According to r2SCAN+rVV10, the (001) surface of SrNi2In2 (C2/m) (9.6 Å film) has an E<sub>surf</sub> of 1.3 J/m².

At the r2SCAN level, a neutral P vacancy (site 2 of 4) in ordered Ga<sub>0.2</sub>Al<sub>0.8</sub>P<sub>0.8</sub>Sb<sub>0.2</sub> (Cm, #8) (30-atom cell) shows an average outward breathing displacement of the defect's nearest neighbours of -0.179 Å and a max. displacement of host atoms of 0.335 Å.

At the SCAN+rVV10 level, SnSr<sub>2</sub>S<sub>3</sub> (C2/c, #15) shows a theoretical bandgap of 2.2 eV.

According to HSE06, a neutral O vacancy in MgAs<sub>2</sub>O<sub>6</sub> (P-31m, #162) (27-atom cell, from the pure elements) (remark: doubtful: it includes the strain energy of another functional's geometry) has an E<sub>f</sub> of 4.2 eV.

According to r2SCAN+rVV10, Ni<sub>3</sub>IrGe<sub>2</sub> (Pmc2<sub>1</sub>, #26) has an electronic density of states near the Fermi level (within about 0.4 eV) of 0.383 states/eV per atom.

According to rSCAN, the (1 1 0) facet of RbIO<sub>3</sub> (Pmn2<sub>1</sub>, #31) (10.9 Å film) (remark: doubtful: it includes the strain energy of another functional's geometry) has an E<sub>surf</sub> of 0.3 J/m².

At the SevenNet-l3i5+D3(BJ) (machine-learned potential) level, Sb<sub>3</sub>AsS<sub>6</sub> (P2<sub>1</sub>/m, #11) shows a cell volume per atom of 23 Å³/atom.

According to HSE06, the (0 0 1) facet of WMg<sub>3</sub>N<sub>3</sub> (Cmcm, #63) (11.1 Å film) (remark: doubtful: it includes the strain energy of another functional's geometry) has an E<sub>surf</sub> of 1.1 J/m².